r2SCAN+rVV10 gives Sc4As2S3 in R-3m an E$_{form}$ of -1.8 eV per atom.
r²SCAN predicts that Pd9Mn3LaSrSb3P4 in P-6 has a magnetic moment per atom of 0.0 μB/atom.
HSE predicts that wolframite-type scandium tantalate has a calculated bandgap energy of 5.8 eV.
r2SCAN+rVV10 gives FeAl$_{3}$O$_{6}$ in P-6m2 a magnetic moment per atom of 0.0 μB/atom.